Task: estimate the rev-vdW-DF2 result for NH on Al/Sc-terminated Al3Sc(111).
Answer: total net Bader charge summed over the adsorbate atoms -1.56 e, ΔΦ upon adsorption (1 adsorbate per 1.16 nm²) -0.22 eV and ω_max of the adsorbate (harmonic) 3374 1/cm

Task: estimate the HSE06 on r²SCAN geometries result for a Ga atom (bonded to 4 O; 3.97 Å from the defect) at an O vacancy holding one H (charge +1; as H on metal; the missing O was bonded to 3 In and 1 Ga; nearest metals Ga at 1.9 Å, In at 2.5 Å, In at 2.5 Å, In at 2.6 Å and Ga at 3.3 Å) in a-InGaZnO4 at a low density of 5.53 g/cm³ (remark: such values missed their lab check; a learned potential made the glass).
Answer: nuclear quadrupole coupling constant C_Q of ⁷¹Ga 24.5 MHz

Task: estimate the PBEsol result for AlN with 50% cation-site Sc doping in the layered-hexagonal (h-BN-type) phase, layers held planar (stress-free, one quasi-random Al24Sc24N48 cell).
Answer: a-axis lattice parameter 3.499 Å and unit-cell parameter c 4.324 Å

Q: What does transition-state theory on optB88-vdW//r²SCAN+rVV10 (no better than guessing on published processes) give for the initial uptake of (1-ethyl-1,4-cyclohexadiene)(ethylbenzene)ruthenium with no inhibitor on Si(100)-(2×1), with one H on each dimer atom versus amorphous SiO2 with 4.1 OH per nm² (precursor at 10 Pa) (remark: r2SCAN+rVV10 missed its lab check on sticking probabilities; first steps on ideal surfaces, not a film's selectivity; one patch of a glass that a learned potential made; the reference surface relaxed to a lower form; the slab has a lower form; this approach missed its lab check on selectivity; uptake on H-terminated Si is rough; uptake on SiO2 is rough)?
A: The uptake-rate ratio of hydrogen-passivated silicon to SiO2 at 150 °C (log10 scale) is -2.2.

Q: What does transition-state theory on optB88-vdW//r²SCAN+rVV10 (no better than guessing on published processes) give for the initial uptake of bis(tert-butylimido)bis(dimethylamido)molybdenum with no inhibitor on bare Mo(110) surface relative to amorphous TiO2 with 4.1 OH nm⁻² (precursor at 10 Pa) (remark: r2SCAN+rVV10 missed its lab check on sticking probabilities; first steps on ideal surfaces, not a film's selectivity; one patch of a glass that a learned potential made; this approach missed its lab check on selectivity; uptake on Mo(110) may be too high)?
A: The log10 of the Mo(110)/TiO2 uptake rate ratio at 150 °C is 0.0, the log10 of the Mo(110)/TiO2 uptake rate ratio at 250 °C is 0.0 and the log10 of the Mo(110)/TiO2 uptake rate ratio at 350 °C is 0.0.

Q: What does RPBE//rev-vdW-DF2 give for the reaction of adsorbed H2O with adsorbed O to give 2 adsorbed OH on Mo(111) (remark: a lower minimum lies just before the saddle; the top lies below the separated reactants or products)?
A: The E_a relative to separately adsorbed reactants is -0.35 eV.

Task: estimate the transition-state theory on optB88-vdW//r²SCAN+rVV10 (no better than guessing on published processes) result for the initial uptake of RuO4 after the inhibitor butyl(dimethylamino)dimethylsilane (100 Pa; a full layer wherever it stays) on bare Ru(0001) surface relative to amorphous SiO2 with 4.1 OH nm⁻² (precursor at 10 Pa) (remark: r2SCAN+rVV10 missed its lab check on sticking probabilities; first steps on ideal surfaces, not a film's selectivity; one patch of a glass that a learned potential made; the slab has a lower form; this approach missed its lab check on selectivity; uptake on Ru(0001) may be too high; uptake on SiO2 may be too high).
Answer: log10 of the Ru(0001)/SiO2 uptake rate ratio at 150 °C 7.4 and log10 of the Ru(0001)/SiO2 uptake rate ratio at 250 °C 7.4

Task: estimate the r²SCAN+rVV10//rev-vdW-DF2 result for the bimolecular surface step from Al(CH3CH(CH2)CH3)3* + TiCl4* to Al(CH3CH(CH2)CH3)3Cl* + TiCl3* on Al3Ti(110) terminated by Al atoms (remark: the same calculation in rev-vdW-DF2 missed its lab check; may include the slab's own magnetism; the saddle is only one stage's, and another may be higher; DFT didn't follow the whole path).
Answer: E_a relative to separately adsorbed reactants 1.43 eV

Task: estimate the RPBE//rev-vdW-DF2 result for the reaction Al(CH3)2(Cp)* → Al(CH3)(Cp)* + CH3* on Al-terminated γ-TiAl(110) (remark: this method puts whole depositions too far uphill).
Answer: Δ_rE for separately adsorbed species -0.25 eV

Task: estimate the LAK result for Rh3InPbS2 (R-3m) (r2SCAN structure).
Answer: average carrier speed at the Fermi level 3.94 ×10⁵ m/s

Q: What does r²SCAN+rVV10 give for one Re atom on free-standing monolayer 1T-PtSe2 with one Se vacancy in the upper face (remark: this method missed its lab check; a second code binds it more weakly; a lower state that displaces an atom of the sheet isn't counted)?
A: The binding energy at the most stable site, relative to the free atom (positive = bound) is 5.48 eV.

Task: estimate the r2SCAN result for wurtzite AlN with In on 16.7% of the cation sites ((0001) film at +3% biaxial strain, one quasi-random Al40In8N48 cell, uniform polarization reversal through the layered hexagonal structure) (remark: the same calculation in r2SCAN+rVV10 missed its lab check; real films switch at far lower fields).
Answer: intrinsic E_c from the steepest slope of the path (forward) 29.0 MV/cm and backward intrinsic coercive field (maximum-slope estimate from the switching path) 28.9 MV/cm